First-principles data

- Au in Fm-3m, vacancy-assisted titanium migration, on Au's site, paired with a vacancy of Au: RPBE on r2SCAN geometries (remark: the same calculation in r2SCAN missed its lab check on differences between solutes; sensitive to the numerical settings; a moment differs between the k-meshes) activation energy of diffusion with equilibrium vacancies 1.34 eV, activation energy of diffusion at a fixed vacancy concentration 1.05 eV